First-principles data

Ag2 Cl8 Ru1 Sr1 in P-1
functional: r²SCAN+rVV10
ΔEf: -1.24 eV atom⁻¹